Task: estimate the r2SCAN+rVV10 result for fcc Cu(111) on top of orthorhombic KAuO2(011) (remark: this method failed a lab check: work of separation).
Answer: ideal work of separation 1.03 J m-2